Simulation summary

MgCo4F10 in C2 by r2SCAN+U => V/N 11.4 Å³ per atom